ωB97M-V//ωB97X-D3(BJ) gives the gas-phase dissociative ionization e⁻ + MeOCH2CH2OMe → CH2OMe⁺ + CH2OMe + 2 e⁻ (parent molecule: 1,2-dimethoxyethane) a thermochemical threshold energy at 0 K of 10.39 eV.

r2SCAN+rVV10 predicts that Y-substituted wurtzite AlN (25% of all cation sites) with neighboring c-plane cation layers filled one by one (fully relaxed Al36Y12N48 supercell) has a mean Bader charge of Y of 1.84 e, a mean Bader charge of Al of 2.49 e and a mean Bader charge of N of -2.32 e.

r2SCAN+rVV10 gives Bi4/H-Si(111), with one H on every top Si atom (most stable isomer not lying flat on the surface) a shortest Bi-Bi distance within the cluster of 2.98 Å, a shortest distance to a surface H atom of 3.15 Å, a net Bader charge on the cluster of 0.08 e, a net Hirshfeld spin moment on the cluster of 0.0 μB and an adhesion energy against the free cluster frozen in this shape (positive if bound) of 0.43 eV.

PBE0-D3(BJ) gives the gas-phase reaction Co(OAc)2 → Co(OAc) + OAc (remark: not checked against measurements) a bond dissociation enthalpy at 298 K of 463.1 kJ/mol and a reaction entropy at 298 K and 1 bar of 179 J/(mol K).

PBEsol on r2SCAN+rVV10 geometries gives a free-standing (001) slab of polar orthorhombic (Pca21) ZrO2 with 6 cation layers (polar axis [001], (1×2) slab, 2 OH⁻/H⁺ adsorbed on the positive/negative faces and 1 Zr-site Ti per 53 Å² cell, dopants in the first cation layer of the negatively polarized face) (remark: not checked against measurements; sensitive to the arrangement of H) a change on doping in the vacuum-level step (polarization's positive face minus polarization's negative face) of -0.02 eV.

PBEsol predicts that LiGe in I4_1/a (r2SCAN-relaxed structure) has a ballistic conductance per area (across the (001) plane) of 0.0985 ×10¹⁵ S/m², a ballistic conductance per area (across the (100) plane) of 0.102 ×10¹⁵ S/m², a ballistic conductance per area (across the (110) plane) of 0.103 ×10¹⁵ S/m², a ballistic conductance per area (across the (101) plane) of 0.100 ×10¹⁵ S/m² and a ballistic conductance per area (across the (111) plane) of 0.100 ×10¹⁵ S/m².

rev-vdW-DF2 predicts that Zr(NEtMe)4 adsorbed on bare NiSi(010), in the setting Pnma, whose b is the shortest axis (non-dissociative adsorption, θ = 0.44 nm⁻²) (remark: not checked against measurements; partly dissociated, with a bond stretched by over 18%; the thin slab distorts; the surface is metastable, as it has a lower form) has an adsorption energy (negative if bound) of -3.06 eV.

r2SCAN-D4/SMD//B3LYP-D4 gives Sn–O bond cleavage in Sn(OH)3-OSn(OH)3 (SnO2 cluster model) by two HF molecules in aqueous solution (extra explicit H2O: 3, etchant: 1 mol/L, preassociated, pathway: metal binds incoming ligand first) (remark: this method missed its lab check; the change with temperature is unreliable; the metal has fewer neighbors than in many solids, so may react far more easily than its film; the metal may hold too few waters; ωB97M-V's barriers on metals are below measured ones; forms with a further bridge, which can be much lower, were left out) a log10 of the Eyring rate per bond in s⁻¹ (80 °C, 1 mol/L of preassociated etchant) of 2.9.

r2SCAN+rVV10 gives Au grown pseudomorphically on Re(0001) (2 ML coverage) a work function of 5.27 eV, a shortest distance from the first layer to substrate Re of 2.89 Å, a Bader charge per atom of the first layer of -0.14 e, a magnitude of the top layer's Hirshfeld spin moment per atom of 0.00 μB and a top layer's d-band centre relative to the Fermi level of -3.94 eV.

ωB97X-D3(BJ) predicts that the reactant complex of the gas-phase reaction Hf(CH3O)3Cp + SiH3OH → Hf(OSiH3)(CH3O)3 + CpH (singlet; second reactant: a molecular model of a lone silanol, in its smallest model; surface modeled: silica) has an entropy at 298 K and 1 bar relative to the separated reactants of -206.4 J/(mol K), a O-Si distance (additional bond between the two reactants) of 1.92 Å, a O-Si Mayer bond order (additional bond between the two reactants) of 0.54 and a total Hirshfeld charge on the first reactant's atoms of 0.09 e.

HSE06 predicts that a vacancy of O next to interstitial H in monoclinic HfO2 in P21/c (charge -2, spin 1/2, on the O site with 4 Hf at a mean 2.20 Å, about C1 symmetry, nucleus: Hf with 1 H at 1.96 Å and 6 O at 2.10 to 2.31 Å, 3.22 Å from the atom with the most spin) (remark: hardly checked against measurements for such a metal; the orbital term is left out, and may be large; the isotropic part lacks core polarization) has a principal ¹⁷⁷Hf hyperfine value (smallest in size) of 1.51 MHz, a principal ¹⁷⁷Hf hyperfine value (middle in size) of 9.28 MHz and a principal ¹⁷⁷Hf hyperfine value (largest in size) of 22.0 MHz.

r2SCAN+rVV10//rev-vdW-DF2 gives PO* → O* + P* on Co(0001) (remark: not checked against measurements) a reaction energy (each species adsorbed separately) of -0.37 eV.

HSE06 on r2SCAN+rVV10 geometries predicts that gadolinium-doped ZrO2, antipolar orthorhombic phase (Pbca), 6.25% of cation sites doped, 1.56% of oxygen sites vacant as compensation (in-plane cell vectors of the polar phase's (001) plane scaled by +2% biaxial strain, own orientation of lowest energy, one special quasi-random Zr30Gd2O63 cell) (remark: not checked against measurements) has an energy relative to the polar Pca21 film of -7.5 meV per formula unit.

LAK on r2SCAN geometries gives an O atom (bonded to 1 In and 2 Ga; to 2 In and 1 Ga without the defect; 3.94 Å from the defect) at an O vacancy (charge +2; the missing O was bonded to 1 In, 1 Ga and 2 Zn; nearest metals Zn at 2.3 Å, Zn at 2.3 Å, Ga at 2.9 Å, Ga at 3.2 Å and In at 3.7 Å) in amorphous mixed oxide of indium, gallium and zinc in the atomic proportions 4:2:3 (remark: such values missed their lab check; a learned potential made the glass; includes a lasting rearrangement of the glass) a quadrupole coupling C_Q of ¹⁷O of 4.00 MHz.

r2SCAN gives Cl at the Σ5 (310)[001] symmetric tilt grain boundary in fcc Rh (substituting on the most open Rh site, one solute atom per 0.91 nm²) (remark: this method missed its lab check) a segregation energy from a substitutional site in bulk Rh (negative if bound) of -1.41 eV.

r2SCAN+rVV10//rev-vdW-DF2 gives the reaction IrCl(CO)3(g) + 1/4 N2H4(g) → Ir(s) + 3 CO(g) + 1/4 N2(g) + HCl(g) (remark: this method missed its lab check, putting depositions too far uphill) an electronic reaction energy of 2.01 eV, a reaction free energy with each gas at 1 bar (200 °C) of -0.19 eV, a reaction free energy with each gas at 1 bar (300 °C) of -0.59 eV and a reaction free energy with each gas at 1 bar (400 °C) of -0.99 eV.

ωB97M-V//r2SCAN+rVV10 gives the etch step (*O)3Si(CH3) + O(g) → (*O)3Si(CH2•) + OH(g) (O• taking H) on OH-covered SiO2 (101) surface (α-cristobalite model) with 4.9 (Si-O)3Si-OH groups per nm² (1.63 nm² surface cell) (remark: r2SCAN+rVV10 missed its lab check on barriers; semilocal DFT tends to lower or remove radicals' barriers) an activation barrier (from the adsorbed state) of 0.31 eV, a transition-state energy (relative to the separated reactants) of 0.16 eV, a reverse barrier (from the adsorbed products) of 0.49 eV and an overall barrier (largest rise from any state to a later one, desorption included) of 0.42 eV.

transition-state theory on r2SCAN+rVV10 predicts that a single Ru adatom on two layers of pseudomorphic Pd on Mo(110) (remark: not checked against measurements; the adatom is metastable, as it's lower once it enters or rearranges the surface; the adatom is partly embedded, or the surface buckles under it; probably depends on the cell's size; the added element's arrangement is assumed) has a rate per path of hopping in the easiest direction (25 °C) of 0.22 s⁻¹, a rate per path of hopping in the easiest direction (100 °C) of 97 s⁻¹, a rate per path of hopping in the easiest direction (250 °C) of 100000 s⁻¹ and a rate per path of hopping in the easiest direction (400 °C) of 4.9e+06 s⁻¹.

scalar-relativistic LDA gives an isolated neutral Ga–Mo atom pair (lowest electronic state found, relative to the separated-atom limit) (remark: not checked against measurements) an interaction energy (1.3 Å apart) of 36.67 eV, an interaction energy (1.4 Å apart) of 23.00 eV, an interaction energy (1.5 Å apart) of 14.11 eV, an interaction energy (1.6 Å apart) of 8.308 eV, an interaction energy (1.8 Å apart) of 2.137 eV and an interaction energy (2 Å apart) of -0.384 eV.

r2SCAN+rVV10 on rev-vdW-DF2 geometries gives an ordered monolayer of the phosphonic acid C12H27O3P (R-PO(OH)2 → RPO3H* + H*, R = dodecyl, H* on a surface anion) on clean (101) facet of anatase-phase TiO2 (2-molecule cell, 5.17 molecules/nm²) (remark: not checked against measurements; protons moved, so the layer isn't quite the equation's product) a reaction energy per molecule (from the uncoated surface and the gas, negative if favourable) of -3.03 eV.

PBE0-D3(BJ)//ωB97X-D3(BJ) gives the gas-phase dissociative electron attachment e⁻ + GeCl3(NHtBu) → GeCl2(NHtBu) + Cl⁻ (remark: not checked against measurements) a thermochemical threshold energy at 0 K of 0.25 eV.

PBEsol (partly with r2SCAN force constants) + T-matrix and Boltzmann transport gives W on Ge's site in zinc-blende GeSi in F-43m (ordered model, neutral, 2 unpaired electrons, 1e20 defects/cm³) (remark: the same calculation in r2SCAN missed its lab check; leaves out scattering by the defect's spin or reorientation; from a small supercell, whose images affect the defect strongly; the real, disordered material conducts heat much less well) a mean phonon-defect scattering rate (0.5 THz) of 0.066 ns⁻¹, a mean phonon-defect scattering rate (1 THz) of 1.4 ns⁻¹, a mean phonon-defect scattering rate (1.5 THz) of 16 ns⁻¹, a mean phonon-defect scattering rate (2 THz) of 200 ns⁻¹, a mean phonon-defect scattering rate (3 THz) of 81 ns⁻¹ and a mean phonon-defect scattering rate (4 THz) of 65 ns⁻¹.

r2SCAN on r2SCAN+rVV10 geometries gives a T-phase (P42/nmc) ZrO2 (101) film with 6 layers of metal ions and vacuum on both sides (indexing cell: 3.6 × 3.6 × 5.2 Å, surfaces: bare, defects per 45 Å² cell: 2 Gd_Zr and 1 V_O, dopant position: second cation layer) (remark: the same calculation in r2SCAN+rVV10 missed its lab check; the doped film is only metastable with the dopants in the middle) a segregation energy from the film's middle (negative if favorable) of -0.437 eV per Gd.

PBE0-D3(BJ)//ωB97X-D3(BJ) predicts that the gas-phase dissociative electron attachment e⁻ + SiMe2(OSiMe3)2 → SiMe2(OSiMe3) + OSiMe3⁻ (parent molecule: octamethyltrisiloxane) (remark: not checked against measurements) has a thermochemical threshold energy at 0 K of 3.06 eV.

r2SCAN gives a Zn atom (neighbours O at 1.92, 1.96, 1.96 and 2.03 Å; nearest metal In at 2.91 Å) in low-density amorphous InGaZnO4 (5.53 g/cm³) (pristine, quenched model 2) (remark: not checked against measurements; a learned potential made the glass) an initial-state Zn 1s binding-energy shift (relative to its element's mean in the defect-free film) of 0.04 eV.

r2SCAN gives F on C's site next to P on Si's site in 4H-SiC in P63mc (4H polytype, charge 0, C1 symmetry, atom: the defect's P, with 3 C as neighbours) an on-site force constant (stiffest axis, with all other atoms held) of 25.4 eV/Å², an on-site force constant (middle axis, with all other atoms held) of 20.4 eV/Å² and an on-site force constant (softest axis, with all other atoms held) of 14.9 eV/Å².

ωB97M-V//ωB97X-D3(BJ) predicts that the gas-phase dissociation GaH(OMe)2 → GaH(OMe) + OCH3 (remark: not checked against measurements) has a bond dissociation energy at 0 K of 3.80 eV.

transition-state theory on rev-vdW-DF2//r2SCAN+rVV10 predicts that the reaction Hf(NMe2)4 → Hf(NMe2)3* + NMe2* (Hf(NMe2)4 = tetrakis(dimethylamido)hafnium) at a full inhibitor layer of iodoethane (bound by EtI → C2H4* + I* + ½ H2; 2.7 per nm²) on clean (110) surface of tungsten (supercell area 1.48 nm², p_gas = 10 Pa) (remark: not checked against measurements; from a constrained structure, not a true saddle; the inhibitors move aside, over an unknown barrier; the product can fall back, so it assumes a further step that takes 1 s; the top may be a constrained point on the way into the layer; with estimated vibrations) has a log10 of the net rate per site in s⁻¹, ignoring competing reactions (150 °C) of -13.9, a log10 of the net rate per site in s⁻¹, ignoring competing reactions (250 °C) of -15.0 and a log10 of the net rate per site in s⁻¹, ignoring competing reactions (350 °C) of -15.8.

CCSD(T)//ωB97X-D3(BJ) gives the gas-phase ion-pair formation e⁻ + Al(iPr)Cl2 → Al(iPr)Cl⁺ + Cl⁻ + e⁻ (remark: not checked against measurements) a thermochemical threshold energy at 0 K of 8.34 eV.

r2SCAN+rVV10 gives the reaction Hf(NMe2)4 → Hf(NMe2)3* + NMe2* (Hf(NMe2)4 = tetrakis(dimethylamido)hafnium) at a full inhibitor layer of (dimethylamino)dimethyl(octyl)silane (bound by SiMe2(nOct)(NMe2) → SiC12H28N* + ½ H2; 1.3 per nm²) on clean (111) surface of copper (1.48 nm² supercell) (remark: not checked against measurements; an unconfirmed saddle; the inhibitors move aside, over an unknown barrier) a transition-state energy (relative to the separated reactants) of 0.35 eV and an activation barrier (from the adsorbed state) of 1.10 eV.

r2SCAN gives the Σ9 (114)[1-10] symmetric tilt grain boundary in CsCl-type RhAl a shortest Al-Al distance of 2.70 Å, a shortest Al-Rh distance of 2.45 Å and a shortest Rh-Rh distance of 2.77 Å.

ωB97M-V//ωB97X-D3(BJ) gives gaseous NbOF (name: fluorooxoniobium) a Nb 4d share of the orbital emptied by vertical ionization of 49 %, a Nb 5s share of the orbital emptied by vertical ionization of 40 %, a share of the orbital emptied by vertical ionization that lies outside the free atoms' occupied shells of 6 % and a root-mean-square radius of the orbital emptied by vertical ionization of 1.6 Å.